{"compound": "SrSnF6", "space_group": "R-3", "method": "r2SCAN+rVV10", "mass density [g cm⁻³]": 4.12, "energy above the convex hull of competing phases [meV per atom]": 32, "cohesion energy [eV/atom]": 4.69}
{"compound": "La2YPt2", "space_group": "P4/mbm", "method": "GGA-PBE", "mass density [g cm⁻³]": 9.53, "cohesion energy [eV/atom]": 5.72, "density of states at the Fermi energy [per eV per atom]": 1.07}